Task: estimate the RPBE//r2SCAN+rVV10 result for the reaction O-H* + SiMe(OMe)3 → O-SiMe(OMe)2* + MeOH (first ligand exchange) on hydroxylated α-cristobalite SiO<sub>2</sub>(101) with 4.9 single silanols per nm² (1.63 nm² slab cell) (remark: r2SCAN+rVV10 missed its lab check on barriers; a higher saddle may lie on the way).
Answer: surface reaction barrier from the adsorbed reactant, E<sub>act</sub> 1.59 eV, TS energy vs. separated reactants 1.61 eV and backward barrier from the adsorbed products 1.76 eV

Q: What does LAK on r2SCAN geometries give for an O atom (bonded to 3 In and 1 Zn; 2.78 Å from the defect) at an O vacancy holding one H (charge -1; as H on metal; the missing O was bonded to 2 In and 2 Zn; nearest metals Zn at 2.1 Å, In at 2.2 Å, In at 2.3 Å, Zn at 2.3 Å and Ga at 3.4 Å) in InGaZnO<sub>4</sub> in a low-density amorphous state at 5.24 g/cm³ (remark: such values missed their lab check; a learned potential made the glass; it may ionize in a larger cell; metals trap two of the electrons, and in HSE06 such forms are almost never as stable as charge +1)?
A: The ¹⁷O quadrupole coupling constant (C_Q) is 2.26 MHz.

Task: estimate the r2SCAN+rVV10 result for a surface Ni atom (bonded to 6 Al and 4 Ni, and to O of the adsorbate; 0.2 Å below the adsorbate-free surface's top heavy atom; one of 2 alike) beside reacted O2 (split into 2 × O (on Al and Ni)) on bare NiAl(110) (coverage 1.08 per nm²) (remark: other products may be lower).
Answer: shortest Ni–Al bond length 2.37 Å, Ni-Al bond length (max) 2.65 Å, smallest bonded Ni–Ni distance 2.63 Å, maximum Ni–Ni bond length 2.95 Å and Ni–O bond length to the adsorbate 1.96 Å

Q: What does r2SCAN+rVV10 give for rocksalt MgO with 4 Mg replaced by Be in a supercell of 16 formula units (single stress-free SQS cell, P1, axes a<sub>pc</sub> ≤ b<sub>pc</sub> ≤ c<sub>pc</sub>) (remark: not checked against measurements)?
A: The lattice parameter a is 4.143 Å, the length of lattice vector b is 4.151 Å, the length of lattice vector c is 4.178 Å, the V<sub>f</sub>.u. is 17.94 Å3 and the maximum absolute deviation of the lattice angles α, β, γ from 90° is 1.5 degrees.

Q: What does DFT (PBEsol) give for HfO<sub>2</sub> (polar orthorhombic, No. 29) doped with Lu and Nb on 12.5% and 12.5% of the cation sites respectively (stress-free, one Hf<sub>24</sub>Lu<sub>4</sub>Nb<sub>4</sub>O<sub>64</sub> SQS, homogeneous ferroelectric reversal, oxygen shifting across the cation planes via the Pbcm phase) (remark: not checked against measurements)?
A: The transition-state energy for polarization switching, relative to the initial polar state is 150.3 meV per formula unit, the energy of the polarization-reversed state with respect to the starting state, for a fixed dopant arrangement is 0.4 meV per formula unit and the spontaneous polarization P<sub>s</sub> (half the switched charge along c) is 67.0 μC/cm2.

Q: What does r2SCAN+rVV10 give for a parallel bilayer of WSi2N4 midway between AbBcBbA BcCaCcB and AbBcBbA CaAbAaC stacking (stacking read from the bottom up, capitals denote anions, perpendicular displacement field D/ε0, positive from bottom to top, ions clamped) (remark: not checked against measurements)?
A: The energy relative to AbBcBbA BcCaCcB stacking at -2 V/nm is 11.63 meV per unit cell, the energy relative to AbBcBbA BcCaCcB stacking at -1 V/nm is 12.17 meV per unit cell, the energy relative to AbBcBbA BcCaCcB stacking at -0.4 V/nm is 12.49 meV per unit cell, the energy relative to AbBcBbA BcCaCcB stacking at 0 V/nm is 12.71 meV per unit cell, the energy relative to AbBcBbA BcCaCcB stacking at 0.4 V/nm is 12.92 meV per unit cell and the energy relative to AbBcBbA BcCaCcB stacking at 1 V/nm is 13.24 meV per unit cell.

Q: What does r2SCAN ΔSCF on r2SCAN+rVV10 geometries give for an O atom (bonded to Ti of the surface; one of 3 alike) of reacted O3 (split into 3 × O (on Ti)) on bare TiN(100) surface (θ = 0.86 nm⁻²) (remark: not checked against measurements; other products may be lower)?
A: The O 1s binding energy shift relative to O bonded to O in gas-phase O<sub>3</sub>, after adding the work function of the adsorbate-free surface is -10.36 eV, the initial-state contribution to the O 1s core-level shift relative to O bonded to O in gas-phase O<sub>3</sub> (work function of the adsorbate-free surface added) is -6.19 eV and the final-state term of the O 1s CLS (ref. O bound to O in gas-phase O<sub>3</sub>, adsorbate-free surface WF added) is -4.17 eV.

Task: estimate the r2SCAN-D4//ωB97X-D3(BJ) result for the gas-phase reaction Hf(CH3O)(MeCp)2(CH3) + SiH3NHSiH3 → Hf(N(SiH3)2)(MeCp)2(CH3) + CH3OH (second reactant: a molecular model of an imide bridge; surface modeled: silicon nitride) (remark: not checked against measurements).
Answer: Δ<sub>r</sub>H(298 K) 49.3 kJ/mol

Task: estimate the r2SCAN meta-GGA result for a tin–hydrogen defect pair (Sn<sub>Si</sub>–H<sub>i</sub>) in Si (net magnetization 0 μB (q = +1), 1 μB (q = 0), metastable geometry for q = 0) (remark: one charge is never the lowest (negative U); such values missed their lab check).
Answer: full width at half maximum of the emission band at 0 K for hole capture at charge 0 0.04 eV

Task: estimate the LC-ωPBE-D3(BJ)/SMD//B3LYP-D4 with no outer waters result for the aqueous ligand substitution [Si(C<sub>2</sub>H<sub>3</sub>O<sub>2</sub>)(OH)<sub>3</sub>] + C<sub>2</sub>H<sub>4</sub>O<sub>2</sub> → [Si(C<sub>2</sub>H<sub>3</sub>O<sub>2</sub>)<sub>2</sub>(OH)<sub>2</sub>] + H<sub>2</sub>O (ligand, in any protonation state: acetate) (remark: not checked against measurements, and ωB97M-V/SMD's mean absolute error on binding constants is 8.1 log units).
Answer: log K at 25 °C -5.0

Q: What does rev-vdW-DF2 give for H adatom defect on a suspended 1T-HfSe<sub>2</sub> monolayer (remark: a shallow level, mostly set by the cell's size; depends on the cell's size; one charge is never the lowest in HSE06 (negative U); such values missed their lab check)?
A: The (+/0) donor level above the valence band is 0.36 eV, the (+/0) donor level below the conduction band is 0.21 eV and the (+1/0) charge transition level relative to the vacuum level is -5.33 eV.

Task: estimate the harmonic transition-state theory on RPBE//rev-vdW-DF2 result for the reaction SiH3* → SiH2* + H* on Si-terminated IrSi(011) (axes b < a < c) (remark: the saddle is mainly another motion than the bond's breaking; further bonds break past the saddle).
Answer: log10 of the forward rate constant in s⁻¹ at 200 °C 8.7, log10 of the forward rate constant in s⁻¹ at 300 °C 9.5, log10 of the forward rate constant in s⁻¹ at 400 °C 10.0 and log10 of the reverse reaction rate per site in s⁻¹ at unit coverages and 300 °C 7.5

Q: What does r2SCAN+rVV10 give for a 7-layer stack of H-MoTe2 in AbA BcB CaC AbA BcB CaC AbA stacking (bottom-up stacking notation, uppercase anions) (remark: not checked against measurements)?
A: The layer 4 character of the conduction-band minimum (bottom layer = 1) is 7 %, the layer 5 character of the conduction-band minimum (bottom layer = 1) is 2 %, the layer 6 character of the conduction-band minimum (bottom layer = 1) is 0.00 % and the layer 7 character of the conduction-band minimum (bottom layer = 1) is 0.00 %.

Task: estimate the ωB97M-V//ωB97X-D3(BJ) result for the MnF + O⁺ + 2e⁻ channel in the electron ionization of gas-phase MnOF (remark: not checked against measurements; unsure, as CCSD(T) disagrees; spin-contaminated).
Answer: 0 K thermochemical threshold energy 17.82 eV

Task: estimate the r2SCAN on r2SCAN+rVV10 geometries result for a freestanding (001)-oriented rutile TiO<sub>2</sub> (P42/mnm) film 10 cation layers thick (pristine surface) (remark: not checked against measurements; these methods wrongly put other TiO2 phases below rutile).
Answer: energy relative to bulk rutile (P42/mnm) 376.3 meV per cation

Task: estimate the ωB97M-V//ωB97X-D3(BJ) (ωB97X-V for some structures) result for the gas-phase reaction MoOCl4 + HOSiH2OSiH2OH → Mo(OSiH2OSiH2OH)(OH)Cl4 (second reactant: a molecular model of a pair of neighbouring silanols; surface modeled: silica).
Answer: Eckart-barrier tunneling enhancement factor at the highest saddle point at 100 °C 2.7, Eckart-barrier tunneling enhancement factor at the highest saddle point at 200 °C 1.8, Eckart-barrier tunneling enhancement factor at the highest saddle point at 300 °C 1.5 and Eckart-barrier tunneling enhancement factor at the highest saddle point at 400 °C 1.3

Q: What does ωB97M-V//ωB97X-D3(BJ) give for gaseous GeI4 (name: germanium tetraiodide)?
A: The change in cation energy upon geometry optimization from the neutral structure (cation rearranges) is -0.58 eV and the change in anion energy upon geometry optimization from the neutral structure is -0.82 eV.

Task: estimate the HSE06 on r2SCAN geometries result for an O atom (bonded to 1 Ga and 2 Zn at 1.80 to 2.00 Å) in a-InGaZnO (In:Ga:Zn = 1:3:2) (undefected host, quenched structure no. 4) (remark: such values missed their lab check; a learned potential made the glass).
Answer: ¹⁷O quadrupole coupling constant (C_Q) 5.36 MHz

Q: What does LAK ΔSCF on r2SCAN geometries give for an O atom (neighbours Ga at 1.80 Å (which has 4 O), Ga at 1.82 Å (4 O), Ga at 2.34 Å (4 O); 3.01 Å from the defect) at an O vacancy (charge 0; the missing O was bonded to 3 Ga; nearest metals Ga at 1.1 Å, Ga at 1.7 Å, Ga at 2.6 Å, Ga at 3.1 Å and Ga at 3.5 Å) in glassy Ga<sub>2</sub>O<sub>3</sub> (remark: not checked against measurements; a learned potential made the glass)?
A: The oxygen 1s core-level binding energy minus its mean value in the film without defects is -0.66 eV.

Task: estimate the ωB97M-V//ωB97X-D3(BJ) result for the gas-phase dissociation tBuNHNH2⁺ → (CH3)2CNHNH2 + CH3⁺ (parent molecule: tert-butylhydrazine) (remark: not checked against measurements).
Answer: ΔE<sub>diss</sub>(0 K) 5.98 eV

Task: estimate the r2SCAN meta-GGA result for interstitial oxygen (O<sub>i</sub>) in HfSi in Pnma (remark: not checked against measurements).
Answer: defect formation energy relative to the lowest-energy O site at the Hf-rich limit where a native defect becomes spontaneous 2.61 eV, defect formation energy relative to the lowest-energy O site at the Si-rich limit where a native defect becomes spontaneous 0.27 eV and formation energy relative to the most stable O site, at the midpoint of the chemical potential range 0.64 eV

Task: estimate the transition-state theory on optB88-vdW//r2SCAN+rVV10 (no better than guessing on published processes) result for the initial uptake of tetrakis(dimethylamido)hafnium after the inhibitor bis(dimethylamino)dimethylsilane (100 Pa; a layer with a one-molecule gap in each cell wherever it stays) on TiN(111) with a monolayer of O occupying the next N sites and an H:O ratio of 1:3 in that layer, versus amorphous HfO<sub>2</sub> with 6.7 OH per nm² (10 Pa precursor partial pressure) (remark: r2SCAN+rVV10 missed its lab check on sticking probabilities; first steps on ideal surfaces, not a film's selectivity; one patch of a glass that a learned potential made; this approach missed its lab check on selectivity; uptake on HfO2 may be too high; uptake on oxidised TiN is rough).
Answer: log10(rate on oxidised TiN / rate on HfO<sub>2</sub>) at 150 °C 0.0, log10(rate on oxidised TiN / rate on HfO<sub>2</sub>) at 250 °C 0.0 and log10(rate on oxidised TiN / rate on HfO<sub>2</sub>) at 350 °C 0.0

Task: estimate the r2SCAN meta-GGA result for the O atom occupying a grain-boundary interstice in hcp Ru, asymmetric 64° boundary, (8 -9 1 12)/(3 2 -5 -18) (site ranked 99 of 159 by stability with a machine-learned interatomic potential (1 = most stable), 0.8 solute atoms/nm²).
Answer: closest O-Ru approach 1.96 Å, net Bader charge of the O solute atom -1.01 e and atomic volume of the O solute (Voronoi) 9.7 Å3

Q: What does PBEsol on HSE06 geometries give for a carbon–vacancy defect pair (CO–VO) in sapphire (Al<sub>2</sub>O<sub>3</sub>) (charge +1, spin 1/2, about C1 symmetry, nucleus: O with 4 Al at 1.81 to 2.06 Å, 2.55 Å from the atom with the most spin)?
A: The isotropic ¹⁷O hyperfine constant A<sub>iso</sub> is -14.6 MHz, the oxygen-17 anisotropic hyperfine constant b, defined by A∥ = a + 2b is -4.83 MHz, the ¹⁷O nuclear quadrupole coupling e²Qq/h is 2.30 MHz and the spin density integrated over the atom's Voronoi cell is 0.028 electrons.

Task: estimate the ωB97X-D3(BJ) result for gaseous AsO2H⁻ (doublet, anion of: hydridodioxoarsenic).
Answer: E<sub>ZPE</sub> 0.335 eV

Q: What does HSE06 (relaxed in HSE06) + transition-state theory with r2SCAN prefactors give for an O vacancy in amorphous Ga-Zn oxide (Ga:Zn = 2:1) (168-atom sample no. 6) (remark: a learned potential made the glass; not checked against measurements)?
A: The log10 D<sub>eff</sub> [cm²/s] (T = 100 °C, E<sub>F</sub> = CBM, trapping at q = 0) is -34.3, the log10 D<sub>eff</sub> [cm²/s] (T = 200 °C, E<sub>F</sub> = CBM, trapping at q = 0) is -27.0, the log10 D<sub>eff</sub> [cm²/s] (T = 300 °C, E<sub>F</sub> = CBM, trapping at q = 0) is -22.2 and the log10 D<sub>eff</sub> [cm²/s] (T = 400 °C, E<sub>F</sub> = CBM, trapping at q = 0) is -18.8.

Q: What does HSE06+rVV10 on r2SCAN+rVV10 geometries give for isolated Ti atom on substrate-free 1H-MoSe<sub>2</sub> single layer with a through-thickness Se divacancy, one Se atom missing from each face at the same lateral site (remark: the same calculation in r2SCAN+rVV10 missed its lab check)?
A: The adsorption energy at the most stable site, relative to the isolated atom (positive = bound) is 4.74 eV, the transition-state energy for penetration relative to the free atom is -2.46 eV, the ΔE<sub>min</sub> (ref. adatom on pristine sheet) is -2.89 eV and the energy of the penetration transition state referenced to the adatom on the pristine sheet is -0.60 eV.

Task: estimate the r2SCAN+rVV10 result for nickel-doped Hf<sub>0.5</sub>Zr<sub>0.5</sub>O<sub>2</sub> in the polar Pca2_1 phase, Ni on 6.25% of cation sites with compensating V_O on 3.12% of O sites (stress-free, Hf<sub>15</sub>Zr<sub>15</sub>Ni<sub>2</sub>O<sub>62</sub> SQS supercell, one configuration) (remark: not checked against measurements).
Answer: mean high-frequency relative permittivity 4.86

Q: What does DD-r2SCAN give for a hydrogen–hydrogen defect pair (H<sub>i</sub>–H<sub>i</sub>) in m-HfO<sub>2</sub> (overall spin moment 0 μB when the defect charge is 0, 1 μB when it is -1) (remark: one charge is never the lowest (negative U); one vibration describes it poorly; the host also self-traps holes; such values missed their lab check)?
A: The full width at half maximum of the emission band at 0 K for hole capture at charge -1 is 0.70 eV.

Task: estimate the B2GP-PLYP-D3(BJ)//ωB97X-D3(BJ) result for the gas-phase dissociation FeCpH(CO)2 → FeCpH(CO) + CO (remark: not checked against measurements).
Answer: BDE(0 K) 2.70 eV

Task: estimate the DD-PBE0 on HSE06 geometries result for B on C's site next to a vacancy of C in C in Fd-3m (charge 0, spin 1/2, about Cs symmetry, nucleus: C with 4 C at 1.53 to 1.55 Å, 2.43 Å from the atom with the most spin, mean of 2 alike) (remark: may be spin-contaminated).
Answer: isotropic HFCC for ¹³C 24.9 MHz, ¹³C anisotropic hyperfine parameter b (A∥ = a + 2b) 4.09 MHz and spin density integrated over the atom's Voronoi cell 0.031 electrons

Q: What does optB88-vdW//r2SCAN+rVV10 give for the reaction MoCp2H2 → MoH(C5H5)2* + H* (MoCp2H2 = bis(cyclopentadienyl)dihydridomolybdenum) at a full inhibitor layer of (dimethylamino)trimethylsilane (bound by SiMe3(NMe2) → SiC5H14N* + ½ H2; 2.0 per nm²) on bare tungsten(110) (lateral cell area: 1.48 nm²) (remark: not checked against measurements; the inhibitors move aside, over an unknown barrier; the top may be a constrained point on the way into the layer)?
A: The apparent activation energy relative to the separated reactants is 0.22 eV and the increase in TS energy caused by the inhibitor, relative to the uninhibited surface, each at its best site is 4.48 eV.